In32P31O (P-43m, cubic) / r2SCAN+rVV10 / magnetization M: 0.00 Bohr magnetons per atom
PaScRu2 (Fm-3m, cubic) / r2SCAN+rVV10 / magnetization M: 0.00 Bohr magnetons per atom
ScZrMnNi3 (R3m) / DFT-r2SCAN / magnetization M: 0.51 Bohr magnetons per atom
Ta3N5 (Cmcm) / DFT-r2SCAN / magnetization M: 0.00 Bohr magnetons per atom
BGGS (P1, triclinic) / HSE06+D3 / magnetization M: 0.00 Bohr magnetons per atom
Fe3Pd13 (Amm2, orthorhombic) / DFT-r2SCAN / magnetization M: 0.90 Bohr magnetons per atom
CaPd2Zn9 (I4_1/amd, tetragonal) / DFT-r2SCAN / magnetization M: 0.00 Bohr magnetons per atom
Sc17Ir6WO36 (P1, triclinic) / DFT-r2SCAN (remark: the magnetic order is undecided) / magnetization M: 0.05 Bohr magnetons per atom
GdV6Ge6 (P6/mmm, hexagonal) / DFT-r2SCAN (remark: the magnetic order is undecided) / magnetization M: 0.53 Bohr magnetons per atom
Y6GaTe3Se2 (C2/m, monoclinic) / r2SCAN+rVV10 / magnetization M: 0.00 Bohr magnetons per atom
Laves phase CsBi2 / r2SCAN+rVV10 / magnetization M: 0.00 Bohr magnetons per atom
AgAlSeS (Cc, monoclinic) / HSEsol / magnetization M: 0.00 Bohr magnetons per atom
LaPr3Ga4O12 (Pm, monoclinic) / DFT-HSE06 (remark: 4f moments left out) / magnetization M: 0.00 Bohr magnetons per atom
Zn4V2O9 (P2_1, monoclinic) / r2SCAN+U / magnetization M: 0.00 Bohr magnetons per atom
MgHg2 (I4/mmm, tetragonal) / DFT-r2SCAN / magnetization M: 0.00 Bohr magnetons per atom
ilmenite NaSbO3 (R-3) / DFT-HSE06 / magnetization M: 0.00 Bohr magnetons per atom